Computed values

Within r2SCAN+SOC, Hf3Ru6InGa2 [Immm] is found to have a density of states N(E) averaged over approximately EF ± 0.4 eV of 0.857 states/eV per atom and a HfRu₂In–HfRu₂Ga mixing energy (Fm-3m endmembers as reference) of 8.301 meV/atom. Ni3Au3Ag2 [Fmm2] was studied in r2SCAN+SOC (remark: doubtful), where its density of states N(E) averaged over approximately EF ± 0.4 eV equals 0.795 states/eV per atom and its maximum spin magnetic moment on a single atom equals 0.557 Bohr magnetons. Au1 Pt1 Si4 Sr2 Zn2 [No. 21] was studied in r2SCAN+rVV10+SOC, where its density of states N(E) averaged over approximately EF ± 0.4 eV equals 0.264 states/eV per atom. Within PBEsol, Cd3Al2O6 [I4/mmm] (at 6 GPa) is found to have a density of states N(E) averaged over approximately EF ± 0.4 eV of 0.038 states/eV per atom. Within HSE06, C2 Si5 Sn7 [No. 160] is found to have a density of states N(E) averaged over approximately EF ± 0.4 eV of 0.244 states/eV per atom. Within LDA, Nb4 Pt1 [No. 69] is found to have a density of states N(E) averaged over approximately EF ± 0.4 eV of 1.015 states/eV per atom. In6 S1 Se3 [No. 6] was studied in r2SCAN, where its density of states N(E) averaged over approximately EF ± 0.4 eV equals 0.222 states/eV per atom, its frequency of the highest optical mode at Γ in the computed cell equals 191.2 cm⁻¹ and its In₃Se₂–In₃S₂ mixing energy (R-3m endmembers as reference) equals 3.190 meV/atom. antiperovskite Sc₃BIn [No. 221] was studied in WC, where its density of states N(E) averaged over approximately EF ± 0.4 eV equals 1.056 states/eV per atom.